Simulation summary

1. CuNi (#221), in the IrCu lattice: MS-B86bl mean density of states in a window of roughly ±0.2 eV centred on E_F 1.034 states/eV per atom, average Fermi velocity 3.276 10⁵ m/s, spin polarization near E_F -59.38 %, max. atomic spin moment m_s 0.517 Bohr magnetons
2. CuCa3N2O (#123), [001] axis strained uniaxially by +3%: v2-sregTM mean density of states in a window of roughly ±0.2 eV centred on E_F 0.551 states/eV per atom
3. In4AlN3Sb2 (Cm): r²SCAN-L mean density of states in a window of roughly ±0.2 eV centred on E_F 0.146 states/eV per atom
4. PdPtNi4Mn2 (#47): hybrid DFT (HSE06) (remark: doubtful: it relaxed to a cell whose proportions differ from the given one's by over 8%) mean density of states in a window of roughly ±0.2 eV centred on E_F 0.306 states/eV per atom, spin polarization near E_F -13.27 %, max. atomic spin moment m_s 4.237 Bohr magnetons
5. Pd4MoW (#123), [001]–[110] shear strain: +1.5%: DFT (PBEsol) mean density of states in a window of roughly ±0.2 eV centred on E_F 0.753 states/eV per atom, elastic strain energy 1.146 meV/atom, σ_shear 1.896 GPa
6. Mg4IrPtAl2 (P-6m2): HSEsol mean density of states in a window of roughly ±0.2 eV centred on E_F 0.331 states/eV per atom
7. TaTiO4 (#119), (001) in-plane biaxial strain of +1.6%: LAK mean density of states in a window of roughly ±0.2 eV centred on E_F 0.265 states/eV per atom, spin polarization near E_F 74.02 %, max. atomic spin moment m_s 0.707 Bohr magnetons
8. Pt4NiCu3 (P4/mmm), +3% uniaxial strain along [100]: DFT (r2SCAN) mean density of states in a window of roughly ±0.2 eV centred on E_F 0.633 states/eV per atom, spin polarization near E_F -31.38 %, max. atomic spin moment m_s 1.129 Bohr magnetons, elastic strain energy 5.090 meV/atom, tension-positive uniaxial stress 4.392 GPa
9. AlB2 (P6/mmm), +3% uniaxial strain along [11-20]: v2-sregTM mean density of states in a window of roughly ±0.2 eV centred on E_F 0.123 states/eV per atom
10. Sn2AgAuNi (#156): optB88-vdW mean density of states in a window of roughly ±0.2 eV centred on E_F 0.361 states/eV per atom
11. CaSrN4 (#5), pressure: 4 GPa: DFT (r2SCAN) mean density of states in a window of roughly ±0.2 eV centred on E_F 0.412 states/eV per atom
12. V4Ti3Nb2 (#164), (0001) in-plane biaxial strain of -1%: HISS mean density of states in a window of roughly ±0.2 eV centred on E_F 0.551 states/eV per atom, elastic strain energy 3.372 meV/atom, average in-plane normal stress (+ tensile, − compressive) -3.547 GPa
13. Ni7Nb (#225): DFT (r2SCAN) mean density of states in a window of roughly ±0.2 eV centred on E_F 0.909 states/eV per atom, spin polarization near E_F -70.47 %, max. atomic spin moment m_s 0.961 Bohr magnetons
14. Co2Pu (#227): PBEsol+SOC (remark: doubtful: the run may have ended in a false, metastable or unconverged electronic or spin state) mean density of states in a window of roughly ±0.2 eV centred on E_F 3.187 states/eV per atom, max. atomic spin moment m_s 0.005 Bohr magnetons
15. Pt4CoFe3 (#12): r²SCAN-L mean density of states in a window of roughly ±0.2 eV centred on E_F 0.545 states/eV per atom, spin polarization near E_F -34.14 %, max. atomic spin moment m_s 3.027 Bohr magnetons
16. GaNbTiC (#187): AM05 mean density of states in a window of roughly ±0.2 eV centred on E_F 0.308 states/eV per atom